Task: estimate the r²SCAN+rVV10 with HSE06 band edges result for a Mn substitutional on Cd (MnCd) in wurtzite CdSe (P6₃mc) (at the chemical-potential limit giving the lowest formation energy, Δμ(Mn) = -0.54 eV, Δμ(Cd) = 0 eV (elemental references)) (remark: not checked against measurements).
Answer: E_form at the VBM (q = 0) 0.11 eV and formation energy (EF = Eg/2) 0.11 eV

Q: What does hybrid DFT (HSE06) give for an interstitial C atom (Cᵢ) in zinc-blende ZnS (atoms exchanged with reservoirs of the pure elements) (remark: a lower state may be missing; not checked against measurements)?
A: The E_form at the VBM (q = -1) is 8.30 eV and the E_form at the VBM (q = -2) is 11.35 eV.

Task: estimate the r²SCAN with HSE06 band edges result for a C substitutional on O (CO) in cubic SrTiO₃ (at the chemical-potential limit giving the lowest formation energy, Δμ(C) = 0 eV, Δμ(O) = -4.55 eV (elemental references)) (remark: an unsure finite-size correction; not checked against measurements).
Answer: E_form at the VBM (q = +6) -11.97 eV and formation energy (EF = Eg/2) -1.97 eV

Q: What does r²SCAN with HSE06 band edges give for Ta on Al's site in Al8SbAs7 (F-43m) (an ordered alloy, on the 16e site with 4 As neighbours at a mean 2.48 Å, in the growth that favours it most, with chemical potentials relative to the elements of -0.38 eV for Ta and -0.37 eV for Al) (remark: not checked against measurements)?
A: The E_form at the VBM (q = +2) is 1.61 eV, the E_form at the VBM (q = +1) is 1.91 eV, the E_form at the VBM (q = 0) is 2.68 eV and the formation energy (EF = Eg/2) is 2.68 eV.

Q: What does r²SCAN+rVV10 with HSE06 band edges give for a Se substitutional on Te (SeTe) in ordered Mg₀.₇₅Cd₀.₂₅Te (P4̄3m) (atomically ordered alloy, growth limit most favourable to defect formation, selenium and tellurium chemical potentials of -0.98 and -0.09 eV, respectively, measured from the elements) (remark: not checked against measurements)?
A: The E_form at the VBM (q = +2) is 1.17 eV, the E_form at the VBM (q = 0) is 0.27 eV and the formation energy (EF = Eg/2) is 0.27 eV.

Q: What does r²SCAN+rVV10 with HSE06 band edges give for a Sn substitutional on S (SnS) in ordered GeSe₀.₇₅S₀.₂₅ (P1̄) (atomically ordered alloy, growth limit most favourable to defect formation, tin and sulfur chemical potentials of -0.47 and -0.6 eV, respectively, measured from the elements) (remark: a lower state may be missing; not checked against measurements)?
A: The E_form at the VBM (q = -1) is 2.94 eV, the E_form at the VBM (q = -2) is 3.76 eV and the formation energy (EF = Eg/2) is 2.22 eV.

Task: estimate the r²SCAN with HSE06 band edges result for Sb on Mg's site in MgZnO2 (Pmc21) (an ordered alloy, in the growth that favours it most, with chemical potentials relative to the elements of 0 eV for Sb and -3.47 eV for Mg) (remark: the host itself is unstable; the chemical potentials are unsure; an unsure finite-size correction; not checked against measurements).
Answer: E_form at the VBM (q = +3) -4.67 eV and E_form at the VBM (q = +2) -2.91 eV

Task: estimate the r²SCAN+rVV10 with HSE06 band edges result for an As substitutional on Cd (AsCd) in cubic CdTe (at the chemical-potential limit giving the lowest formation energy, Δμ(As) = 0 eV, Δμ(Cd) = -1.02 eV (elemental references)) (remark: not checked against measurements).
Answer: E_form at the VBM (q = +1) 0.42 eV, E_form at the VBM (q = -1) 3.11 eV and formation energy (EF = Eg/2) 1.21 eV

Q: What does r²SCAN with HSE06 band edges give for an interstitial Cr atom (Crᵢ) in Al₇BN₈ (Cm) (ordered alloy, under the most favorable growth conditions for the defect, Δμ_Cr = 0 eV relative to the elemental phase) (remark: a lower state may be missing; not checked against measurements)?
A: The E_form at the VBM (q = +2) is -0.92 eV, the E_form at the VBM (q = +1) is 0.84 eV, the E_form at the VBM (q = 0) is 3.91 eV, the E_form at the VBM (q = -1) is 7.41 eV, the E_form at the VBM (q = -2) is 11.91 eV and the E_form at the VBM (q = -3) is 16.44 eV.

Q: What does hybrid DFT (HSE06) give for an Ag substitutional on Si (AgSi) in Si₂CN₄ (Aea2) (atoms exchanged with reservoirs of the pure elements) (remark: not checked against measurements)?
A: The E_form at the VBM (q = -3) is 17.21 eV.

Q: What does r²SCAN with HSE06 band edges give for Cd on Zr's site in HfZrO4 (Cmmm) (in the growth that favours it most, with chemical potentials relative to the elements of -1.42 eV for Cd and -9.04 eV for Zr) (remark: the host itself is unstable; the chemical potentials are unsure; not checked against measurements)?
A: The E_form at the VBM (q = +1) is 3.47 eV, the E_form at the VBM (q = -1) is 4.49 eV, the E_form at the VBM (q = -2) is 5.33 eV and the formation energy (EF = Eg/2) is 0.03 eV.

Task: estimate the r²SCAN with HSE06 band edges result for Rh on Ga's site in Ga3AlP4 (P-43m) (an ordered alloy, in the growth that favours it most, with chemical potentials relative to the elements of -1.3 eV for Rh and -0.59 eV for Ga) (remark: not checked against measurements).
Answer: E_form at the VBM (q = +2) 1.70 eV, E_form at the VBM (q = -1) 3.72 eV, E_form at the VBM (q = -2) 5.76 eV and E_form at the VBM (q = -3) 8.36 eV

Task: estimate the r²SCAN with HSE06 band edges result for a Li substitutional on Mg (LiMg) in ordered Mg₀.₂₅Zn₀.₇₅Se (P4̄3m) (atomically ordered alloy, growth limit most favourable to defect formation, lithium and magnesium chemical potentials of -2.13 and -2.91 eV, respectively, measured from the elements) (remark: not checked against measurements).
Answer: E_form at the VBM (q = +1) 0.97 eV, E_form at the VBM (q = -1) 1.37 eV and formation energy (EF = Eg/2) 0.05 eV